Simulation summary

Within r²SCAN+rVV10, Sc4BiTe3 (space group Cmmm, orthorhombic) is found to have a states at Fermi level with spin-orbit coupling of 0.64 per eV per atom. Within r²SCAN+rVV10, titanium tritelluride (space group P21/m, monoclinic) is found to have a states at Fermi level with spin-orbit coupling of 0.32 per eV per atom. Within r2SCAN, Zn8IrNi2 (space group Cmmm, orthorhombic) is found to have a states at Fermi level with spin-orbit coupling of 0.40 per eV per atom and a cohesive energy with spin-orbit coupling of 2.64 eV/atom. Sn2Nb3Hf3 (space group R32, rhombohedral) was studied in r2SCAN, where its states at Fermi level with spin-orbit coupling equals 1.27 per eV per atom. Within r2SCAN, Pt2Ga (space group Pmma) is found to have a states at Fermi level with spin-orbit coupling of 0.19 per eV per atom. Within r2SCAN, GaAu (space group I4/mcm, tetragonal) is found to have a states at Fermi level with spin-orbit coupling of 0.18 per eV per atom. Within r2SCAN, MnCrNbTa (space group P4mm, tetragonal) is found to have a states at Fermi level with spin-orbit coupling of 0.48 per eV per atom and a cohesive energy with spin-orbit coupling of 5.12 eV/atom. BiAu2Mg2 (space group P4/mbm, tetragonal) was studied in r2SCAN, where its states at Fermi level with spin-orbit coupling equals 0.33 per eV per atom.